Calculated properties

## CaY4Sb4Te (I4/mmm, no. 139)
r²SCAN results
magnetic moment per atom: 0.0 μ_B/atom

## Zn3GeTe5 (P1)
r2SCAN+rVV10 results
magnetic moment per atom: 0.0 μ_B/atom

## MnRu2Ga3 (P4/mmm)
r²SCAN results
magnetic moment per atom: 0.0 μ_B/atom

## Sr4PdSe3 (Cmcm, no. 63)
r2SCAN+rVV10 results
magnetic moment per atom: 0.0 μ_B/atom

## MgIn2Te4 (Pmn21, no. 31)
r2SCAN+rVV10 results
magnetic moment per atom: 0.0 μ_B/atom

## Be5Sb2Te4 (I41/amd, no. 141)
r²SCAN results
magnetic moment per atom: 0.0 μ_B/atom

## Sc2HfCo4Ge2Si2 (Immm, no. 71)
r²SCAN results
magnetic moment per atom: 0.0 μ_B/atom

## Ag2Mo4S9 (P21)
HSE06+D3 results
magnetic moment per atom: 0.0 μ_B/atom

## antiperovskite Co3InN
r²SCAN results
magnetic moment per atom: 0.7 μ_B/atom

## Li10Sr5Ge4SiO20 (C2, no. 5)
r²SCAN results
magnetic moment per atom: 0.0 μ_B/atom

## Mg4Sc5Hf3N12 (C2/m, no. 12)
r²SCAN results
magnetic moment per atom: 0.0 μ_B/atom

## KTi3TaSi6As2 (Amm2, no. 38)
r²SCAN results
magnetic moment per atom: 0.0 μ_B/atom